Computed values

compound, case, functional, remark, binding energy E_b of the hafnium 4f7/2 level with respect to the vacuum level of the surface without adsorbates (calibrated to one measured line) [eV]
bare (1̄11) surface of monoclinic HfO₂, "surface Hf atom (bonded to 5 O, and to F of the adsorbate; 1.0 Å below the adsorbate-free surface's top heavy atom) beside the adsorbed product of the step MoF6 → MoF5* + F*, coverage 0.76 per nm²", HSE06 ΔSCF on r²SCAN+rVV10 geometries, "its lab check passed, but had no case like this; its calibration, in a metal, may not carry over; the product may have lower forms; less sure for a transition metal in a compound", 22.14